## TbScCl6 (space group P42nm), (110) surface
the study of adsorption in HSE06 (starting from r2SCAN+rVV10's structures) results
HSE06 adsorption energy of CO: -0.49 eV

## AgSm5S8 (100) (space group I-4)
the study of adsorption in HSE06 (starting from PBEsol's structures) results
HSE06 adsorption energy of CO: -0.42 eV

## delafossite InCuO2 (01-12)
the study of adsorption in HSE06 (starting from r2SCAN's structures) results
HSE06 adsorption energy of CO: -0.20 eV

## InSc4AgS8 (110) (space group F-43m)
the study of adsorption in HSE06 (starting from r2SCAN's structures) results
HSE06 adsorption energy of CO: -0.61 eV